Simulation summary

Formula & Symmetry & System & Functional & Remark & Result \\
\hline
NdPd3H4 & P6_3/mmc & - & r²SCAN+rVV10 & 4f moments left out & net magnetic moment μ 0.00 μB per atom \\
W3Mo3Co4Be2C2 & F-43m & - & DFT (PBEsol) & - & crystallographic density Dx 11.69 g/cm³; formation energy ΔEcp relative to the most competing phases 23 meV atom⁻¹; electronic DOS g(EF) 0.61 per eV per atom \\
ordered CdSb0.5As0.5 & Pca2_1 & (010) slab & r²SCAN+rVV10 & - & surface energy σ 0.55 J/m² \\
InSn2Sb & I-42d & - & G0W0 from HSE06 with spin-orbit coupling & - & signed inversion gap at the G0W0 level (negative when bands are inverted) -0.52 eV; G₀W₀ margin of the topological class 0.03 eV; lasting inversion energy from one-shot GW 0.00 eV \\
LiCa2CuSeS2 & R3m & - & r2SCAN meta-GGA & - & mean atomic volume 19.9 Å³/atom \\
LiCoSi & Pnma & - & r2SCAN meta-GGA & - & E_form -0.21 eV atom⁻¹ \\
cubic calcium hexafluorozirconate & Fm-3m & - & r2SCAN meta-GGA & - & net magnetic moment μ 0.00 μB per atom \\
Cu2AuGe & Cmmm & - & r2SCAN meta-GGA & - & E_form 0.01 eV atom⁻¹ \\
ScVWO7 & P2_1/c & - & r2SCAN meta-GGA & - & net magnetic moment μ 0.00 μB per atom \\
La3GaO6 & Cmc2_1 & - & HSE06 hybrid DFT & - & calculated bandgap energy 5.47 eV \\
LaHfFe2 & P2/m & - & r2SCAN meta-GGA & - & E_form 0.02 eV atom⁻¹ \\
Be3In2O4 & P6_3/mmc & - & r2SCAN meta-GGA & - & E_form -2.10 eV atom⁻¹ \\
ZnZrN & I4/mmm & - & r2SCAN meta-GGA & - & net magnetic moment μ 0.00 μB per atom \\
ZrMoN2 & P6_3/mmc & (10-15) slab & r2SCAN meta-GGA & - & electron work function 3.72 eV \\
Mg2Si2As3P & C2 & - & HSE06 hybrid DFT & - & calculated smallest direct gap 1.83 eV \\
Hf2SiN4 & Imma & - & r2SCAN meta-GGA & - & mean atomic volume 11.6 Å³/atom \\